Computed values

r²SCAN run on PbIrGd₂ (space group P4/mmm, no. 123) finished: interband contribution to ε_2 at 0.5 eV = 47, interband contribution to ε_2 at 0.75 eV = 44, interband contribution to ε_2 at 1 eV = 47, interband contribution to ε_2 at 1.25 eV = 34, interband contribution to ε_2 at 1.5 eV = 25, interband contribution to ε_2 at 2 eV = 21
r2SCAN+rVV10 run on Sb3Te2S (space group P-3m1) finished: interband contribution to ε_2 at 0.5 eV = 11, interband contribution to ε_2 at 0.75 eV = 12, interband contribution to ε_2 at 1 eV = 14, interband contribution to ε_2 at 1.25 eV = 17, interband contribution to ε_2 at 1.5 eV = 22, interband contribution to ε_2 at 2 eV = 38
r²SCAN run on TaIrPd2 (space group Amm2) finished: interband contribution to ε_2 at 3 eV = 29, interband contribution to ε_2 at 5 eV = 11
r²SCAN run on SnGaPdIrSr (space group P4/nmm, no. 129) finished: interband contribution to ε_2 at 0.5 eV = 93, interband contribution to ε_2 at 0.75 eV = 57, interband contribution to ε_2 at 1 eV = 29, interband contribution to ε_2 at 1.25 eV = 18, interband contribution to ε_2 at 1.5 eV = 16, interband contribution to ε_2 at 2 eV = 14
r²SCAN run on ZnRuHfSc (space group P4mm, no. 99) finished: interband contribution to ε_2 at 0.5 eV = 12, interband contribution to ε_2 at 0.75 eV = 11, interband contribution to ε_2 at 1 eV = 14, interband contribution to ε_2 at 1.25 eV = 17, interband contribution to ε_2 at 1.5 eV = 23, interband contribution to ε_2 at 2 eV = 23
r²SCAN run on Pt₂CuSe₄ (space group Fd3̄m, no. 227) finished: interband contribution to ε_2 at 3 eV = 8.4, interband contribution to ε_2 at 5 eV = 6.6
r²SCAN run on BiBaO₃ (space group C2/m, no. 12) finished: interband contribution to ε_2 at 3 eV = 1.4, interband contribution to ε_2 at 5 eV = 2.5
r²SCAN run on Y4Ga2Te (space group I-42d) finished: interband contribution to ε_2 at 0.5 eV = 44, interband contribution to ε_2 at 0.75 eV = 40, interband contribution to ε_2 at 1 eV = 35, interband contribution to ε_2 at 1.25 eV = 31, interband contribution to ε_2 at 1.5 eV = 19, interband contribution to ε_2 at 2 eV = 12
r²SCAN run on Mg₂BaLi₂Si₂ (space group R3̄m, no. 166) finished: interband contribution to ε_2 at 3 eV = 17, interband contribution to ε_2 at 5 eV = 5.7
r²SCAN run on Cu₄YP₃ (space group P4/nmm, no. 129) finished: interband contribution to ε_2 at 0.5 eV = 11, interband contribution to ε_2 at 0.75 eV = 5.1, interband contribution to ε_2 at 1 eV = 6.6, interband contribution to ε_2 at 1.25 eV = 14, interband contribution to ε_2 at 1.5 eV = 23, interband contribution to ε_2 at 2 eV = 18
r²SCAN run on ZrPdZn2 (space group Cmcm) finished: interband contribution to ε_2 at 0.5 eV = 78, interband contribution to ε_2 at 0.75 eV = 47, interband contribution to ε_2 at 1 eV = 38, interband contribution to ε_2 at 1.25 eV = 29, interband contribution to ε_2 at 1.5 eV = 23, interband contribution to ε_2 at 2 eV = 20
r²SCAN run on C14 Laves phase Os₂Lu finished: interband contribution to ε_2 at 0.5 eV = 89, interband contribution to ε_2 at 0.75 eV = 61, interband contribution to ε_2 at 1 eV = 42, interband contribution to ε_2 at 1.25 eV = 33, interband contribution to ε_2 at 1.5 eV = 35, interband contribution to ε_2 at 2 eV = 34
r²SCAN run on ZrScS₂ (space group R3m, no. 160) finished: interband contribution to ε_2 at 3 eV = 5.0, interband contribution to ε_2 at 5 eV = 5.2
r²SCAN run on C14 ZrFe2 (space group P63/mmc) finished: interband contribution to ε_2 at 0.5 eV = 40, interband contribution to ε_2 at 0.75 eV = 45, interband contribution to ε_2 at 1 eV = 36, interband contribution to ε_2 at 1.25 eV = 35, interband contribution to ε_2 at 1.5 eV = 35, interband contribution to ε_2 at 2 eV = 31
r²SCAN run on MnBe2 (space group P63/mmc) finished: interband contribution to ε_2 at 3 eV = 14, interband contribution to ε_2 at 5 eV = 7.4
r²SCAN run on Zr₂Hf (space group Cmcm, no. 63) finished: interband contribution to ε_2 at 0.5 eV = 29, interband contribution to ε_2 at 0.75 eV = 52, interband contribution to ε_2 at 1 eV = 42, interband contribution to ε_2 at 1.25 eV = 34, interband contribution to ε_2 at 1.5 eV = 35, interband contribution to ε_2 at 2 eV = 29
r²SCAN run on Be₁₃Ho (space group Fm3̄c, no. 226) finished: interband contribution to ε_2 at 3 eV = 13, interband contribution to ε_2 at 5 eV = 12
r²SCAN run on Al₃Mg₉La (space group C2/m, no. 12) finished: interband contribution to ε_2 at 0.5 eV = 97, interband contribution to ε_2 at 0.75 eV = 80, interband contribution to ε_2 at 1 eV = 65, interband contribution to ε_2 at 1.25 eV = 56, interband contribution to ε_2 at 1.5 eV = 44, interband contribution to ε_2 at 2 eV = 23
r²SCAN run on WTiP₂ (space group Imm2, no. 44) finished: interband contribution to ε_2 at 3 eV = 15, interband contribution to ε_2 at 5 eV = 14
r²SCAN run on La3MgGa2 (space group P4/mmm) finished: interband contribution to ε_2 at 3 eV = 10, interband contribution to ε_2 at 5 eV = 6.0
r²SCAN run on Ga₄Ag (space group Imma, no. 74) finished: interband contribution to ε_2 at 0.5 eV = 172, interband contribution to ε_2 at 0.75 eV = 106, interband contribution to ε_2 at 1 eV = 72, interband contribution to ε_2 at 1.25 eV = 57, interband contribution to ε_2 at 1.5 eV = 45, interband contribution to ε_2 at 2 eV = 24
r²SCAN run on Al₂Rh₃Ti (space group P4/mmm, no. 123) finished: interband contribution to ε_2 at 3 eV = 19, interband contribution to ε_2 at 5 eV = 9.1
r²SCAN run on Ga₂Ni₉Mn (space group P4/mmm, no. 123) finished: interband contribution to ε_2 at 3 eV = 12, interband contribution to ε_2 at 5 eV = 7.4
r²SCAN run on Sr₃Ge₂Si₂ (space group Immm, no. 71) finished: interband contribution to ε_2 at 0.5 eV = 25, interband contribution to ε_2 at 0.75 eV = 27, interband contribution to ε_2 at 1 eV = 17, interband contribution to ε_2 at 1.25 eV = 9.4, interband contribution to ε_2 at 1.5 eV = 5.9, interband contribution to ε_2 at 2 eV = 5.5